## one F atom replacing one O atom in amorphous In-Ga oxide (In:Ga atomic ratio 1:5), at an O site originally bonded to Ga at 1.84 Å, Ga at 1.90 Å, Ga at 1.98 Å
HSE06 (relaxed in HSE06) results
remark: a learned potential made the glass; not checked against measurements; one site in one model
reaction energy for filling the oxygen vacancy with ½F$_{2}$ (charge state +2 → +1, Fermi level at the CBM, negative if favorable): -3.68 eV